| Compound | Symmetry | Theory | AFQMC cohesive energy [eV per atom] | Correlation fraction of the cohesive energy (E_coh^corr/E_coh) [%] |
|---|---|---|---|---|
| silver metaantimonate (AgSbO3) | C2/m, monoclinic | AFQMC on cohesion (with the RPA's size correction) | 3.90 | 56 |
| Be3SiB2 | I-42d | AFQMC on cohesion (with the RPA's size correction) | 4.57 | 30 |